Simulation summary

According to Tersoff (force field), SiGe (R-3m) (+2% uniaxial strain along [11-20]) has a cell volume per atom of 22 Å³ per atom.